Calculated properties

Compound, Space group, Method, Result
K3NaPu2O9, P-3m1, r²SCAN+U, absolute value of the spin moment μ_S at the Pu site (SOC included) 1.18 μ_B
La3Al2Sn4, C2/m, DFT (r2SCAN), Al–Sn nearest-neighbor distance 2.72 Å; La–Sn nearest-neighbor distance 3.31 Å